At the r²SCAN+rVV10 level, a rhombohedral RbErO₂(0001)/tetragonal Ca₄As₂O(001) stack shows a work of separation per unit area of 0.16 J/m2, a minimum interfacial distance of 3.71 Å and an interface dipole of -0.50 eV.
At the r²SCAN+rVV10 level, a spinel magnesium scandium sulfide (110)/cuprite cuprous oxide (110) stack shows a work of separation per unit area of 1.29 J/m2, a minimum interfacial distance of 1.99 Å and an interface dipole of -0.11 eV.
At the r²SCAN+rVV10 level, a cubic titanium carbide (100)/fcc actinium(100) stack shows a work of separation per unit area of 1.87 J/m2, a minimum interfacial distance of 2.70 Å and a Φ(TiC) − Φ(Ac) of 2.02 eV.
At the r²SCAN+rVV10 level, F-43m ZnSe(110) on Ibam SiSe2(010) shows a work of separation per unit area of 0.15 J/m2, a minimum interfacial distance of 3.56 Å and an interface dipole of 0.08 eV.